First-principles data

Crystal	Case	Functional	Remark	Activation barrier from the separately adsorbed reactants [eV]
reaction Rh(acac)* + H* → Rh* + Hacac* on Rh(100)	Hacac: acetylacetone (enol), acac: acetylacetonate	rev-vdW-DF2	this method missed its lab check	1.16
the reaction ZrCp2Cl2* + SiCl3* → ZrCp2Cl* + SiCl4* on Si-terminated ZrSi2(021) (axes c < a < b)	-	rev-vdW-DF2	this method missed its lab check; the top lies below the separated reactants or products	1.16
the reaction MoH2Cp2* + O* → MoH2(cyclo[CCHCHCHCH])(Cp)* + OH* on Mo(110) precovered with 11.4 O per nm²	1.75 nm² cell	rev-vdW-DF2	this method missed its lab check on clean surfaces' barriers; an adsorbate's ring lies on the surface, and has nearly left its metal; the layer rearranges into a lower form than its reference; the layer has a lower arrangement that the search missed; the barrier may be far too high, as the path may not begin at the reactant's lowest pose; the layer rearranges into a higher form than its reference, and a lower one may exist	1.78
reaction IrCp(CO)2* + O* → IrCp(CO)* + CO2* on Ir(100)	-	rev-vdW-DF2	this method missed its lab check; an adsorbate's ring lies on the surface, and has nearly left its metal; the saddle is only one stage's, and another may be higher; DFT didn't follow the whole path	1.96
the reaction Ru(CH3)Cl3* + H* → RuCl3* + CH4* on Al/Ru-terminated RuAl(110)	-	RPBE//rev-vdW-DF2	the saddle is only one stage's, and another may be higher; DFT didn't follow the whole path	0.87